Calculated properties

1. NH$_{3}$ on α-cristobalite SiO$_{2}$(101) with 4.9 single silanols per nm², molecular adsorption, coverage 0.61 nm⁻²: r2SCAN+rVV10 closest H···N hydrogen-bonding contact, surface O-H as donor 1.61 Å, largest N-H bond length change upon adsorption 0.005 Å